MACE-MPA-0 (machine-learned potential) run on O7SnSr3Ti (space group I4mm) finished: E_form = -2.84 eV per atom
PBEsol run on inverse perovskite InLa3N finished: E_form = -0.94 eV per atom
PBEsol run on F6Hg2KRb (space group P4/mmm) finished: E_form = -1.96 eV per atom
LAK run on HfNiSi4Ti2 (space group Pm) (remark: doubtful: it includes the strain energy of another functional's geometry) finished: E_form = -0.46 eV per atom
revTPSS run on Li2NbO6Sb (space group R3) (remark: doubtful: it includes the strain energy of another functional's geometry) finished: E_form = -2.06 eV per atom
MS2 run on Ga3Ge2 (space group P4/mbm) (remark: doubtful: it includes the strain energy of another functional's geometry) finished: E_form = 0.15 eV per atom
MACE-MPA-0 (machine-learned potential) run on HfO4Sn (space group P2/c) finished: E_form = -2.74 eV per atom
PBEsol run on Cr3NiAs4 (space group P-3m1) finished: E_form = -0.18 eV per atom
LDA run on LaO6Sc2Y (space group P-3m1) finished: E_form = -3.84 eV per atom
SevenNet-l3i5 (machine-learned potential) run on Sr3HfTiO7 (space group I4mm) finished: E_form = -3.17 eV per atom
MACE-MPA-0 (machine-learned potential) run on NbSbO5 (space group Cc) finished: E_form = -2.08 eV per atom
optB88-vdW run on Fe3NTi (space group Pm-3m) (remark: doubtful: it includes the strain energy of another functional's geometry) finished: E_form = -0.42 eV per atom
MACE-MPA-0 (machine-learned potential) run on Fe2PdRu (space group P4/mmm) (remark: not the ground state) finished: E_form = 0.13 eV per atom
r²SCAN run on C2GePb3 (space group I-4m2) finished: E_form = 1.11 eV per atom
PBE+D3(BJ) run on GeSe4Sn (space group P-3m1) finished: E_form = -0.25 eV per atom
LDA run on LaO4Ta (space group P21) (remark: doubtful: it includes the strain energy of another functional's geometry) finished: E_form = -3.55 eV per atom
MACE-MPA-0 (machine-learned potential) run on Nb3Al5 (space group Pmmm) finished: E_form = -0.32 eV per atom
PBEsol run on AlGaIn2P4 (space group Pmm2) finished: E_form = -0.33 eV per atom
SevenNet-l3i5 (machine-learned potential) run on CdS2Se2Zn3 (space group P3m1) finished: E_form = -0.69 eV per atom
rSCAN run on AlGaIn2Sb4 (space group R3m) (remark: doubtful: it includes the strain energy of another functional's geometry) finished: E_form = -0.22 eV per atom
LDA run on Ga2Ge2Se5 (space group P-3m1) finished: E_form = -0.38 eV per atom
r²SCAN+rVV10 run on Ba2HfO6Zr (space group P4/mmm) (remark: doubtful: it includes the strain energy of another functional's geometry) finished: E_form = -3.69 eV per atom
PBE run on Dy2Y2Co9Ga5 (space group R-3m) finished: E_form = -0.38 eV per atom
PET-OMat-S (machine-learned potential) run on Co2Ru (space group P-3m1) (remark: not the ground state) finished: E_form = 0.17 eV per atom